Simulation summary

cubic PuIn$_3$ [Pm-3m, No. 221] by r²SCAN → net magnetic moment 0.0 μB per atom